We ran DFT-r2SCAN on ThFe2B2 (space group I4/mmm) and found that its largest site-resolved magnetic moment is 1.58 μ_B, its μ_0M is 0.00 T, its magnitude of the spin polarization at the Fermi level is 0.00 % and its energy gain of the FM state over the most stable alternative spin configuration is -16 meV per magnetic atom.
When Ge5Mn3Zn2 (space group Cmcm, no. 63) is calculated with DFT-r2SCAN (remark: the magnetic order is undecided), the largest site-resolved magnetic moment is 3.49 μ_B, the μ_0M is 0.00 T, the magnitude of the spin polarization at the Fermi level is 0.00 % and the energy gain of the FM state over the most stable alternative spin configuration is -37 meV per magnetic atom.
When LaCu2Au4 (space group P21/c) is calculated with DFT-r2SCAN, the density is 13.59 g/cm3, the decomposition energy (negative if stable) is 19 meV/atom, the cohesive energy (E_coh) is 4.09 eV/atom and the D(E_F) is 0.39 per eV per atom.
We ran DFT-r2SCAN on F5K3Sr (space group P2_1/m, no. 11) and found that its mean atomic volume is 18.4 A^3/atom.
We ran DFT-r2SCAN on InMo2N3 (space group R3m) and found that its density is 8.08 g/cm3, its decomposition energy (negative if stable) is 98 meV/atom, its cohesive energy (E_coh) is 5.03 eV/atom and its D(E_F) is 0.22 per eV per atom.
When CuNiV2 (space group P2/m, no. 10) is calculated with DFT-r2SCAN, the ΔE_f is -0.09 eV/atom.
We ran r2SCAN+rVV10 on AsClTe (space group F-43m, no. 216) and found that its ΔE_f is -0.34 eV/atom.
We ran DFT-r2SCAN on BCoNi (space group Ima2, no. 46) and found that its total magnetic moment per atom is 0.00 Bohr magnetons per atom.
When AuHf2V (space group Imm2, no. 44) is calculated with DFT-r2SCAN (remark: the magnetic order is undecided), the largest site-resolved magnetic moment is 1.55 μ_B, the μ_0M is 0.08 T and the magnitude of the spin polarization at the Fermi level is 3 %.
We ran r2SCAN+rVV10 on AlAs3Mn3 (space group P2_1/m, no. 11) and found that its density is 5.91 g/cm3, its decomposition energy (negative if stable) is 83 meV/atom, its cohesive energy (E_coh) is 3.71 eV/atom and its D(E_F) is 0.42 per eV per atom.
We ran r2SCAN+rVV10 on AlNiS4Sc (space group Cc, no. 9) and found that its density is 3.44 g/cm3, its decomposition energy (negative if stable) is 43 meV/atom and its cohesive energy (E_coh) is 4.94 eV/atom.
When O7TaVZr (space group P2_1/m, no. 11) is calculated with r2SCAN+rVV10, the density is 5.02 g/cm3 and the cohesive energy (E_coh) is 6.99 eV/atom.